DFT results

According to PBE, S2 Se1 Sn2 Zn1 (P3m1) has a computed band gap of 1.29 eV.

According to LDA, O6 Si2 Zr1 (C222) (cell parameters taken from GeSi2O6) has a computed band gap of 4.23 eV.